Within r2SCAN meta-GGA, HfSnSiGeO8 [Cm, monoclinic] (remark: doubtful: it includes the strain energy of another functional's geometry) is found to have an energy of mixing ΔE_mix (reference states: HfSnGe2O8 and HfSnSi2O8, both in space group Cm) of 4.020 meV/atom.